1. BaCuGe3 (space group I4mm, #107), (100)-oriented surface, 6.8 Å film: DFT-PBEsol (remark: doubtful) density of states within about 0.2 eV of the Fermi level 0.521 states/eV per atom
2. ScTiP (space group P4/nmm), (101) surface, 13.1 Å film: v2-sregTM density of states within about 0.2 eV of the Fermi level 1.072 states/eV per atom
3. Zr2Ga (space group P63/mmc, #194), (10-10)-oriented surface, 8.3 Å film: DFT-HSE06 (remark: doubtful) density of states within about 0.2 eV of the Fermi level 1.048 states/eV per atom
4. Cu2Sb-type MnAlGe (space group P4/nmm), (100) surface, 7.7 Å film: DFT-PBEsol (remark: doubtful) density of states within about 0.2 eV of the Fermi level 0.644 states/eV per atom
5. Sc6IrAg5 (space group Cmmm, #65), (010)-oriented surface, 21.4 Å film: MVS density of states within about 0.2 eV of the Fermi level 0.763 states/eV per atom
6. Ru2ZnO6 (space group P42/mnm), (101) surface, 8.1 Å film: DFT-PBEsol density of states within about 0.2 eV of the Fermi level 0.560 states/eV per atom
7. Hf3RhPd2Al3, (10-10) thin film, about 12 Å thick (on the ordered crystal's own axes), with Ag for the outermost Pd: DFT-r2SCAN density of states within about 0.2 eV of the Fermi level 0.624 states/eV per atom
8. Mn2FeGe (space group F-43m, #216): HISS density of states within about 0.2 eV of the Fermi level 0.590 states/eV per atom, spin polarisation near the Fermi level -56.22 %, largest spin moment on one atom 3.651 μB
9. Y3N2 (space group R-3m, #166), (11-20)-oriented surface, 3.5 Å film: DFT-PBEsol density of states within about 0.2 eV of the Fermi level 0.960 states/eV per atom
10. Ta5W4Pt (space group P4/mmm, #123), (110)-oriented surface, 9.1 Å film: HSE12 density of states within about 0.2 eV of the Fermi level 0.482 states/eV per atom
11. Au5Cu (space group Amm2, #38), (010)-oriented surface, 8.5 Å film: DFT-HSE06 density of states within about 0.2 eV of the Fermi level 0.267 states/eV per atom
12. Nb4VC5 (space group C2/m, #12), (110)-oriented surface, 5.9 Å film: DFT-PBEsol density of states within about 0.2 eV of the Fermi level 0.539 states/eV per atom
13. Fe3CoNi (space group P4mm, #99): vdW-DF-C09 density of states within about 0.2 eV of the Fermi level 1.292 states/eV per atom, spin polarisation near the Fermi level 16.35 %, largest spin moment on one atom 2.515 μB
14. IrB (space group P4/nmm, #129): r2SCAN+SOC density of states within about 0.2 eV of the Fermi level 0.295 states/eV per atom, mean Fermi velocity 5.489 10⁵ m/s
15. Ag2SbF8 (space group C2/m, #12), (100)-oriented surface, 10.0 Å film: BEEF-vdW density of states within about 0.2 eV of the Fermi level 0.305 states/eV per atom
16. NiBi2O6 (space group P42/mnm, #136), (001)-oriented surface, 9.8 Å film: DFT-r2SCAN density of states within about 0.2 eV of the Fermi level 0.312 states/eV per atom, largest spin moment on one atom 0.386 μB
17. NbMo2Al8 (space group C2/m, #12), (100)-oriented surface, 13.6 Å film: DFT-HSE06 density of states within about 0.2 eV of the Fermi level 0.176 states/eV per atom
18. BaAg2Zn2 (space group I4/mmm, #139), (100)-oriented surface, 4.7 Å film: TM (remark: doubtful) density of states within about 0.2 eV of the Fermi level 0.512 states/eV per atom
19. YTaN2 (space group P63/mmc, #194): DFT-HSE06 density of states within about 0.2 eV of the Fermi level 0.015 states/eV per atom
20. NbTe3 (space group Cmcm, #63): HSE06+D3(BJ) density of states within about 0.2 eV of the Fermi level 0.325 states/eV per atom
21. Ti2Pt (space group I4/mmm, #139), (100)-oriented surface, 6.3 Å film: rev-vdW-DF2 density of states within about 0.2 eV of the Fermi level 1.140 states/eV per atom
22. Y3RuAl3Sn2 (space group P-62m, #189): DFT-PBEsol density of states within about 0.2 eV of the Fermi level 0.399 states/eV per atom, shear modulus (Hill average) 57.06 GPa, Young's modulus (Hill average) 140.3 GPa, elastic constant C11 137.6 GPa, elastic constant C12 47.83 GPa, elastic constant C13 62.07 GPa
23. LuVO3 (space group Pnma, #62), (001)-oriented surface, 7.7 Å film: WC density of states within about 0.2 eV of the Fermi level 0.410 states/eV per atom, spin polarisation near the Fermi level 100 %, largest spin moment on one atom 1.825 μB
24. Mg3Zr4 (space group P63/m, #176), (0001)-oriented surface, 9.9 Å film: HSE03 density of states within about 0.2 eV of the Fermi level 0.881 states/eV per atom
25. Ti3V (space group Cmcm, #63): DFT-r2SCAN density of states within about 0.2 eV of the Fermi level 1.104 states/eV per atom
26. RhZn, (110) film, about 10 Å thick: OFR2 density of states within about 0.2 eV of the Fermi level 0.871 states/eV per atom
27. Zr4PdAu (space group P4/mmm, #123): DFT-r2SCAN density of states within about 0.2 eV of the Fermi level 0.533 states/eV per atom
28. Sc3RhIn3Sn2 (space group P-62m, #189): DFT-HSE06 density of states within about 0.2 eV of the Fermi level 0.266 states/eV per atom
29. Zr3NbC2N2 (space group P-6m2, #187): DFT-r2SCAN density of states within about 0.2 eV of the Fermi level 0.356 states/eV per atom
30. IrRh3 (space group I4/mmm, #139), (100)-oriented surface, 3.8 Å film: MS-B86bl density of states within about 0.2 eV of the Fermi level 1.861 states/eV per atom
31. Mn4Co3Ni (space group P4/mmm), (110) surface, 6.0 Å film: DFT-HSE06 density of states within about 0.2 eV of the Fermi level 0.243 states/eV per atom, spin polarisation near the Fermi level -9.02 %, largest spin moment on one atom 4.022 μB
32. Ru2NiAl2 (space group I4mm, #107), (110)-oriented surface, 8.3 Å film: HSE12 density of states within about 0.2 eV of the Fermi level 0.305 states/eV per atom